First-principles data

* lanthanum dititanate, thin (110)-oriented layer, ~12 Å thick, indexed on the ordered crystal's axes: r²SCAN ionization potential 6.31 eV